Computed values

Formula  Case  Theory  Remark  Result
vacuum-separated ZrO2 (110) slab containing 8 cation planes and constructed from the non-centrosymmetric orthorhombic structure (space group Pca2_1)  polar axis c, with 3 HF taken up on each face per 37 Å² cell  r2SCAN+rVV10  the same calculation in HSE06 missed its lab check; sensitive to the arrangement of H; the k-mesh can miss a band edge  depth of the bulk valence band maximum below the average of the two surface vacuum levels 7.87 eV
isolated slab with 3 metal-atom layers built from bulk P21/c HfO2 in the (100) orientation  bare  one-shot HSE06 on r2SCAN+rVV10 orbitals and geometries  this method missed its lab check; it may have no barrier to the lower form; only metastable; the k-mesh can miss a band edge  bulk-referenced IP of the surface with the higher vacuum energy 8.82 eV; bulk-based ionization potential (IP) of the surface with lower E_vac 7.68 eV
a free-standing (111) film of 5 cation layers cut from monoclinic (P21/c) Hf0.5Zr0.5O2  Hf and Zr in alternate planes, bare  one-shot HSE06 on r2SCAN+rVV10 orbitals and geometries  this method missed its lab check; the k-mesh can miss a band edge  depth of the bulk valence band maximum below the average of the two surface vacuum levels 8.00 eV